Simulation summary

Q: What does DFT (r2SCAN) give for an In vacancy near the interface of Al2O3 on In-terminated InP(001) (3.5 Å into the InP from interface 1, the upper cation-terminated (001) face of InP against Al2O3, at a site bonded to 4 P) (remark: one site in one model; includes a wider rearrangement of the stack; the same calculation in HSE06 missed its lab check)?
A: The effective correlation energy U_eff at charge state -2 is -0.59 eV.